a shorted capacitor of wurtzite Al0.67Sc0.33N (0001) between Pt(111) electrodes (8 cation planes thick, ordered alloy with zigzag chains of the rarer cation, fcc Pt strained to fit the film, abrupt single-domain model, with 1 N removed and 1 O added for each outermost cation at its top interface, polarized toward the top interface, at the interface that the polarization points away from) was studied in r2SCAN+rVV10 (remark: not checked against measurements), where its areal density of contacts from the film's Al to the electrode's Pt equals 21.7 per nm², its shortest length of contacts from the film's Al to the electrode's Pt equals 2.99 Å and its mean length of contacts from the film's Al to the electrode's Pt equals 3.03 Å.